Crystal	Symmetry	Functional	Heat of formation [eV per atom]
Si3P2	C2/m	r2SCAN	-0.08
La3Y3Al2	P-6m2	r2SCAN	-0.20
orthorhombic Li2GeI4	Pnma, #62	r2SCAN	-0.89
Pd2SBr2	I41/amd	r2SCAN+rVV10	-0.37
K2Na(BF4)F2	I-42m	r2SCAN	-3.07
rhombohedral Na7SbS6	R3, #146	r2SCAN	-1.04
hexagonal ReTaC2	P-6m2, #187	r2SCAN	-0.23
hexagonal Sn3Zr6HfB8	P-6m2, #187	PBEsol	-0.92